| compound | symmetry | case | method | remark | result |
|---|---|---|---|---|---|
| cubic C1 Ti1 | Fm$\bar{3}$m | dissolved Bi, rich limits set by the pure elements or spontaneous vacancies, ignoring other compounds | r²SCAN | this method missed its lab check | equilibrium activation energy Q for diffusion via C vacancies in the Ti-rich limit, measured from its lowest-energy site 3.02 eV; equilibrium activation energy for diffusion by the C vacancy mechanism, relative to its most stable site (C-rich limit) 4.52 eV |
| 4H-SiC | P63mc | P on Si's site next to a vacancy of Si, on the hexagonal site of Si and the quasi-cubic site of Si, net spin 3 μB at charge 0 and 2 μB at charge -1, in a metastable form at charge -1 | HISS | the spin is unsure; from an extrapolated curve; such barriers missed their lab check, and real ones can be far lower | classical hole capture barrier at charge -1 from the configuration coordinate diagram 2.35 eV |
| adsorbate-free AlN(10$\bar{1}$0) | - | ordered monolayer of the phosphonic acid C18H39O3P (R-PO(OH)2 → RPO3H* + H*, R = octadecyl, H* on a surface anion), 2.59 molecules per nm², 2 per cell | r2SCAN+rVV10 on rev-vdW-DF2 geometries | this kind of calculation missed its lab check; such changes were mostly too negative; protons moved, so the layer isn't quite the equation's product | change in work function after coating, taken as the vacuum-level step with band bending neglected 1.17 eV |
| cubic diamond (C) | - | $\mathrm{Be_{C}}$-$\mathrm{N_{C}}$ complex, charge +1, spin 1, about C3v symmetry | r2SCAN on HSE06 geometries | - | combined contribution of all beryllium atoms to the net spin magnetisation 0.18 electrons; combined contribution of all carbon atoms to the net spin magnetisation 1.81 electrons; combined contribution of all nitrogen atoms to the net spin magnetisation 0.01 electrons |
| hexagonal B2 Ti1 | P6/mmm | carbon diffusing interstitially | r²SCAN | not checked against measurements; one hop wasn't confirmed by a DFT saddle, so a barrier may be higher; reaching this path from the most stable site may cost more | migration energy E$_{m}$ within the (001) plane excluding ZPE 0.17 eV; zero-point-corrected activation energy for migration in the (001) plane 0.12 eV |
| a bilayer of ZrSSe (S-Zr-Se from the bottom) on PtSe2 in AbC AcB stacking | - | sites lettered from the bottom, anions in capitals, strained to a common lattice | rev-vdW-DF2 | not checked against measurements | dipole potential step (upper vacuum relative to lower vacuum) 88.1 mV; interlayer shear mode of rigid layers 12.0 cm^-1; out-of-plane rigid-layer mode frequency 27.9 cm^-1 |
| As1 Ga1 | - | $\mathrm{Ta_{Ga}}$, charge 0, spin 1, about Td symmetry, nucleus: Ga with 4 As at 2.45 to 2.46 Å, 4.04 Å from the atom with the most spin, mean of 12 alike | HSE | - | Voronoi spin population of the atom 0.020 electrons; integrated s spin density inside the atomic PAW sphere 0.009 electrons; PAW-sphere p spin population of the atom 0.011 electrons |
| In1 N1 | - | $\mathrm{H_{N}}$, charge +2 | HSE06 (partly with r2SCAN force constants) + T-matrix | not checked against measurements; the defect's scattering is probably a little low; a charged defect's resonance can depend on the cell's size; rough, as an atom is too loosely held to be harmonic | ν$_{res}$, lowest resonant scattering frequency of phonons, sharp or broad, from phase shifts 1.5 THz |
| near-interface Ge dangling bond backed by three Ge, GeO$_{2}$ on Ge(111) | - | 0.9 Å into the Ge from interface 2, total charge 0, reaction: Ge• + H2 → Ge-H + H | r2SCAN+rVV10 + transition-state theory with a kT/h prefactor | one path at one site in one model; the released atom ends up bonded, not free; not checked against measurements | log10 of the ZPE-corrected forward rate constant in s⁻¹ at 125 °C -2.5; log10 of the ZPE-corrected forward rate constant in s⁻¹ at 400 °C 4.0; common logarithm of the zero-point-corrected back-reaction rate in s⁻¹ at 125 °C 5.8; common logarithm of the zero-point-corrected back-reaction rate in s⁻¹ at 400 °C 8.9 |
| an intermediate of the gas-phase reaction Si(OCH3)3(CH2CH2CH3) + cyclo[NHSiH2NHSiH2] → Si(OCH3)2(CH2CH2CH3)(NHSiH2NHSiH2OCH3) | - | singlet, with both the old and the new bonds; second reactant: a molecular model of a silazane ring of two Si; surface modeled: silicon nitride | PW6B95-D3(BJ)//ωB97X-D3(BJ) | not checked against measurements; a structure keeps a stray imaginary mode | H$_{rel}$ (298 K, separated reactants as zero) 5.0 kJ mol⁻¹ |
| hexagonal B2 Hf1 | P6/mmm | added V atom, having taken the site of one B, which it pushed off | r²SCAN | - | atomic magnetic moment of vanadium 0 μB; V$_{rel}$ 27.5 Å3; closest V-B contact 1.90 Å |
| tetragonal Hf1 O4 Si1 | I4$_{1}$/amd | $\mathrm{La_{Hf}}$, charge +1, spin 1, about C1 symmetry, nucleus: O with 1 Si at 1.60 Å, 1 Hf at 2.12 Å and 1 La at 2.44 Å, 2.41 Å from the atom with the most spin | HSE | the defect's images may have set the spin's place | ¹⁷O principal hyperfine coupling constant (smallest in magnitude) 5.34 MHz; ¹⁷O A-tensor eigenvalue of intermediate magnitude 5.51 MHz; largest-magnitude principal value of the ¹⁷O hyperfine tensor -19.1 MHz; A$_{iso}$^core(¹⁷O) 6.87 MHz |